Computed values

* InGaZnO4 (amorphous), O atom (bonded to 1 Ga and 2 Zn; 3.88 Å from the defect) at an O vacancy with one H 2.7 Å away (charge -1; as H on metal; the missing O was bonded to 1 In and 3 Zn; the metals nearest to the vacant site are In at 1.4 Å, Zn at 2.2 Å, Zn at 2.4 Å, Zn at 3.0 Å and In at 3.2 Å): HSE06 on r2SCAN geometries (remark: such values missed their lab check; a learned potential made the glass; metals trap two of the electrons, and in HSE06 such forms are almost never as stable as charge +1; includes a lasting rearrangement of the glass) oxygen-17 quadrupolar coupling C_Q 4.93 MHz
* monoclinic zirconium(IV) oxide, Ti_Zr-Mg_Zr, charge -1, spin 1/2, about C1 symmetry, nucleus: Zr with 7 O at 2.06 to 2.26 Å, 2.26 Å from the atom with the most spin: PBEsol on HSE06 geometries (remark: this charge is never the stable one) C_Q(⁹¹Zr) -29.5 MHz, local spin population from Voronoi analysis -0.011 electrons
* amorphous In-Ga-Zn-O (In:Ga:Zn = 3:2:1), O atom (neighbours Ga at 1.91 Å (which has 4 O), Ga at 2.02 Å (6 O), In at 2.16 Å (4 O), In at 2.29 Å (6 O); 2.45 Å from the defect) at interstitial H (charge -1; as H on metal; nearest metals Ga at 1.7 Å, In at 2.1 Å, In at 2.1 Å, In at 2.9 Å and Ga at 3.2 Å): DFT-r2SCAN (remark: such values missed their lab check; a learned potential made the glass; usually not the lowest form at this charge; the sign means little, as η is near 1) oxygen-17 quadrupolar coupling C_Q 2.26 MHz, quadrupolar asymmetry 0.90
* cubic scandium(III) nitride (ScN) (Fm-3m, cubic), in tension along [111], other stresses relaxed: DFT-r2SCAN true tensile stress σ at ε = 1% 4.22 GPa, true tensile stress σ at ε = 2.5% 10.5 GPa, true tensile stress σ at ε = 5% 20.9 GPa, true tensile stress σ at ε = 7.5% 30.9 GPa
* OH-terminated a-SiO2, 4.1 OH/nm², etch step (*O)2SiF2 + HF(g) + NH3(g) → (*O)SiF3 + *OH + NH3(g) (HF breaking the Si-O back bond, with NH3 as the proton's relay; once the site has reacted with 1 HF), at a site where one Si atom starts bonded to F at 1.57, F at 1.57, O at 1.61, O at 1.61 Å, 1.45 nm² cell: RPBE//r2SCAN+rVV10 (remark: r2SCAN+rVV10 missed its lab check on barriers; one patch of a glass that a learned potential made; one site of one small amorphous model; the surface is metastable, as it has a lower form) intrinsic activation energy (relative to the adsorbed reactant) 0.92 eV, relative energy of the transition state, with the separated reactants as zero -0.01 eV, E_a,rev (from the adsorbed products) 0.49 eV
* bare anatase TiO2(101), ordered monolayer of the carboxylic acid C12H22O2 (R-COOH → RCOO* + H*, R = undec-10-enyl, H* on a surface anion): rev-vdW-DF2 (remark: not checked against measurements; a small difference, which magnifies errors) reaction energy per additional molecule as coverage goes from 2.58 to 3.45 nm⁻² (negative if favourable) -2.3 eV, reaction energy per additional molecule as coverage goes from 3.45 to 5.17 nm⁻² (negative if favourable) -1.7 eV
* Ir(111) with a quarter monolayer of O adsorbed at fcc hollows in a (2×2) pattern, N atom (in C4H12N2Si; bonded to 2 C and Si, and to Ir of the surface) of reacted SiH2(NMe2)2 (split into C4H12N2Si (on Ir and O), H (on O) and H (on Ir)), coverage 0.98 per nm²: r2SCAN ΔSCF on r2SCAN+rVV10 geometries (remark: not checked against measurements; other products may be lower) core-level N 1s binding-energy shift (relative to N bonded to 2 C and Si in gaseous SiH2(NMe2)2, after adding the adsorbate-free surface's work function) 0.53 eV, initial-state part of the N 1s shift (relative to N bonded to 2 C and Si in gaseous SiH2(NMe2)2, after adding the adsorbate-free surface's work function) 3.33 eV, final-state (screening) part of the N 1s shift (relative to N bonded to 2 C and Si in gaseous SiH2(NMe2)2, after adding the adsorbate-free surface's work function) -2.80 eV
* diamond-cubic germanium, H_i-V_Ge, at the measured lattice, charge 0, spin 1/2, about Cs symmetry, nucleus: Ge with 4 Ge at 2.45 to 2.48 Å, 2.48 Å from the atom with the most spin, mean of 2 alike: PBEsol on HSE06 geometries (remark: probably depends on the cell's size; sensitive to the k-mesh) local spin population from Voronoi analysis 0.037 electrons
* magnesium aluminium oxide spinel (Fd-3m, cubic), Er_Al, in the growth that favours it most, with chemical potentials relative to the elements of -1.45 eV for Er and -0.13 eV for Al: r2SCAN with HSE06 band edges (remark: the guest's 4f shell is frozen; not checked against measurements) E_form at the VBM (q = 0) 2.17 eV, E_form at the VBM (q = -1) 9.88 eV, formation energy (E_F = E_g/2) 2.17 eV
* Pb adatom on a free-standing 1T-HfSe2 monolayer with a nearest-neighbour Se divacancy across the layer, one vacancy in the top and one in the bottom face: r2SCAN+rVV10 (remark: this method missed its lab check; the empty opening is metastable) E_ads at the most favorable site, referenced to the isolated atom, positive for binding 2.83 eV, energy at the most stable site relative to bulk Pb 0.27 eV, energy of the lowest-energy site referenced to the adatom on the pristine sheet -0.98 eV
* cubic gallium monoarsenide (GaAs) (F-43m, cubic), O on As's site at the As core of the Lomer edge dislocation, Burgers vector 1/2⟨110⟩, line along ⟨110⟩, glide plane (001), core structure: 5/7 ring, one defect per 16.0 Å of line: HSE06 on r2SCAN geometries (remark: not checked against measurements; includes the potential of a charged line, which depends on the cell; the crystal between the cell's cores is strongly sheared) ε(+1/-1) − E_VBM,bulk at the core 0.66 eV
* bare β-Si3N4(10-10), Cl atom (bonded to Si of the surface; one of 2 alike) of reacted AlCl3 (split into AlCl (on N) and 2 × Cl (on Si)), coverage 0.76 per nm²: r2SCAN ΔSCF on r2SCAN+rVV10 geometries (remark: its lab check passed, but had no case like this; other products may be lower) Cl 2p3/2 binding energy (referenced to the vacuum level of the adsorbate-free surface, calibrated to one measured line) 205.47 eV
* zinc-blende indium monophosphide, Os_In, net spin 0 μB at charge +1 and 1 μB at charge 0: DFT-r2SCAN (remark: such values missed their lab check) structural relaxation energy of the q = +1 state from the atomic positions of the q = 0 state 0.15 eV, mean number of phonons emitted (Huang–Rhys factor) on relaxing in charge state +1 from the charge 0 geometry 9.1, effective vibrational energy ħΩ of the charge +1 state along the +1/0 configuration coordinate 14 meV, structural relaxation energy of the q = 0 state from the atomic positions of the q = +1 state 0.14 eV, mean number of phonons emitted (Huang–Rhys factor) on relaxing in charge state 0 from the charge +1 geometry 8.9, effective vibrational energy ħΩ of the charge 0 state along the +1/0 configuration coordinate 14 meV
* the gas-phase dissociative electron attachment e⁻ + GeH(NMe2)2 → Ge(NMe2)2 + H⁻: CCSD(T)//ωB97X-D3(BJ) (remark: not checked against measurements) thermodynamic threshold energy at 0 K 0.56 eV
* 2H-aluminium nitride, Si_Al-Hf_Al, charge +1, spin 1/2, about C1 symmetry, nucleus: Al with 4 N at 1.87 to 1.90 Å, 3.03 Å from the atom with the most spin: r2SCAN on HSE06 geometries (remark: sensitive to the k-mesh; the isotropic part lacks core polarization) isotropic hyperfine parameter a for ²⁷Al 40.3 MHz, axial part b of the aluminum-27 hyperfine interaction (A∥ = A_iso + 2b) -0.38 MHz
* ferroelectric o-phase (Pca21) Hf0.5Zr0.5O2 (111) layer between two grounded Ru (0001) contacts, 6 cation planes thick, ordered alloy, hcp Ru strained to fit the film, abrupt single-domain model, polarization counted from cubic fluorite, with Al in place of the metal of the electrode's first plane at its top interface: PBEsol on r2SCAN+rVV10 geometries (remark: not checked against measurements) ΔΦ_Bn (mean of top and bottom interfaces, up minus down polarization) -0.03 eV, net energy change on reversing the polarization from down to up 0.27 J m⁻²
* unsupported (001) nanosheet comprising 6 cationic layers of t-HfO2 (P42/nmc), indexed on a 3.6 × 3.6 × 5.2 Å cell, with 1 HCl taken up on each face per 25 Å² cell: HSE06 on r2SCAN+rVV10 geometries (remark: not checked against measurements; the film left that phase as it relaxed, and what it became depends on the search; the bare film is only metastable) [E(slab + n HCl) − E(bare slab) − n E(HCl)]/n -2.031 eV
* BN (F-43m), C on B's site next to C on B's site, charge +1, spin 1/2, about Cs symmetry, nucleus: B with 4 N at 1.55 to 1.60 Å, 2.56 Å from the atom with the most spin, mean of 2 alike: r2SCAN on HSE06 geometries e²qQ/h for ¹¹B 0.52 MHz, local spin population from Voronoi analysis 0.009 electrons
* single interstitial Ru atom in a-Zn2SiO4, Fermi level at mid-gap: PBEsol on r2SCAN geometries (remark: not checked against measurements; a learned potential made the glass) charge state with the lowest formation energy 2 e
* reaction Ni(CH2CHCH2)2* → Ni(CH2CHCH2)* + CH2CHCH2* on Ni/Si-terminated NiSi(111) precovered with 2.6 N(CH3)2 per nm², 1.16 nm² cell: rev-vdW-DF2 (remark: this method missed its lab check on clean surfaces' barriers; the layer rearranges into a higher form than its reference, and a lower one may exist; any barrier to entering the layer is left out; no saddle was found on the path) E_a,app along the proposed path (gas-phase reactant as reference) -1.25 eV
* hydroxylated rutile SnO2(110), with 4.7 terminal OH and 4.7 bridging OH per nm², ordered monolayer of the silanetriol C8H20O3Si (O-H* + R-Si(OH)3 → O-Si(OH)2R* + H2O, R = octyl): r2SCAN+rVV10 on rev-vdW-DF2 geometries (remark: not checked against measurements; sensitive to the slab's thickness; the silanes aren't cross-linked; a small difference, which magnifies errors) reaction energy per additional molecule as coverage goes from 3.11 to 4.66 nm⁻² (negative if favourable) -0.4 eV
* amorphous In-Ga oxide (In:Ga = 1:2), O atom (neighbours Ga at 1.81 Å (which has 4 O), Ga at 1.85 Å (4 O), In at 2.15 Å (6 O); 3.62 Å from the defect) at an O vacancy with one H 2.7 Å away (charge -1; as H on metal; the missing O was bonded to 1 In and 2 Ga; the metals nearest to the vacant site are Ga at 0.8 Å, In at 2.3 Å, Ga at 2.8 Å, Ga at 3.2 Å and Ga at 3.5 Å): DFT-r2SCAN (remark: such values missed their lab check; a learned potential made the glass; metals trap two of the electrons, and in HSE06 such forms are almost never as stable as charge +1) oxygen-17 quadrupolar coupling C_Q 5.18 MHz, quadrupolar asymmetry 0.11
* gas-phase silylation reaction ScCl3 + Si2Cl6 → Sc(SiCl3)Cl2 + SiCl4: r2SCAN-D4//ωB97X-D3(BJ) (remark: not checked against measurements; an atom bridges the metal and another atom in the product) enthalpy of reaction at 298 K 59.6 kJ mol⁻¹
* CH3CH(CH3)O(ads) → CH3CHCH3(ads) + O(ads) on C54-TiSi2(131) (Si/Ti termination, a < b < c): harmonic transition-state theory on rev-vdW-DF2 (remark: this method missed its lab check on barriers) base-10 logarithm of the forward reaction rate constant in s⁻¹ at 200 °C 3.0, base-10 logarithm of the forward reaction rate constant in s⁻¹ at 300 °C 4.7, base-10 logarithm of the forward reaction rate constant in s⁻¹ at 400 °C 6.0, log10(k_rev/s⁻¹) at 300 °C, per site at unit coverages -2.6
* protolytic ligand substitution of Rh(CH2CHCH2)(CO)2(g) with CH3C(O)OH(g) that produces Rh(CH3C(O)O)(CO)2(g) and releases CH3CHCH2(g): PBE0-D3(BJ)//ωB97X-D3(BJ) (remark: the same calculation in ωB97M-V missed its lab check on activation energies; part of the path wasn't followed, so the barrier may be higher) activation enthalpy ΔH‡ at 298 K for the singlet pathway from isolated reactants 54.1 kJ mol⁻¹
* sixth transition state in the aqueous cleavage of the B-N bond of B(NH2)2-NHB(NH2)2 (a cluster model of boron nitride) by acid hydrolysis with H3O⁺, 3 further explicit waters, etchant at 1 mol/L, associative path; at this point: B-N breaks: B3LYP-D4/C-PCM B–N distance to the leaving group 2.351 Å, abs(ν_imag) 149 cm⁻¹
* bulk CoF2 (P42/mnm), etch reaction CoF2(s) + 2 HCl(g) → CoCl2(g) + 2 HF(g): HSE06-D3(BJ)//r2SCAN+rVV10 (remark: only r2SCAN+rVV10 has a lab check's verdict) energy change of the overall reaction per etched atom 1.94 eV
* 4H-SiC (P63mc), C on Si's site next to Cl on C's site, on the hexagonal site of C and the quasi-cubic site of Si, net spin 0 μB at charge +1 and 1 μB at charge 0: DFT-r2SCAN (remark: depends on the cell's size; such energies were too low in their lab check) vertical optical ionization energy, electron to the conduction band, initial charge state 0 1.16 eV, vertical PL energy, valence band hole captured by the defect at q = 0 1.45 eV
* monoclinic ordered In0.125Al0.875N (Cm, monoclinic), Au_In, an ordered alloy: r2SCAN with HSE06 band edges (remark: spin-orbit coupling matters here, and is left out; less sure for a partly filled d or f shell; the host's gap may be too narrow) (1+/0) charge transition level above the VBM 1.44 eV, donor ionization energy (1+/0) 3.09 eV, acceptor ionization energy (0/1-) 2.22 eV, (0/1-) charge transition level below the CBM 2.31 eV, (1-/2-) charge transition level above the VBM 2.85 eV, (1-/2-) charge transition level below the CBM 1.68 eV
* gas-phase oxidative addition Ir(C2H4)Cp + HBr → IrH(C2H4)CpBr: ωB97X-D3(BJ) entropy change of the reaction at 298 K and 1 bar -151.8 J/(mol K), ΔZPVE from reactants to products 17.1 kJ mol⁻¹
* clean, dimerized Si0.5Ge0.5(100) with p(2x2) dimer buckling, Cl atom (in Cl3Si; bonded to Si; one of 3 alike) of reacted SiCl4 (split into Cl3Si (on Ge) and Cl (on Si)), coverage 0.82 per nm²: r2SCAN on r2SCAN+rVV10 geometries (remark: one random arrangement of the alloy; other products may be lower) ground-state Bader charge of Cl -0.74 e, Bader charge of Cl with the core hole (hole charge included) 0.00 e, ΔN_Bader of the adsorbate (core-hole state minus ground state, overestimates charge transfer) 0.36, spread of initial-state Cl 2p3/2 binding-energy shifts over like sites (maximum minus minimum) 0.09 eV
* the second intermediate in the aqueous cleavage of the Ge-Si bond of GeH(SiH3)F-SiH3 (a cluster model of SiGe) by OH⁻, 3 further explicit waters, etchant at 1 mol/L, associative path; at this point: with the bond broken and a new group on the center: B3LYP-D4/C-PCM Ge–Si distance to the leaving group 4.166 Å, new Ge–O bond length 1.795 Å, angle of the new bond relative to the bond to the leaving group 49 °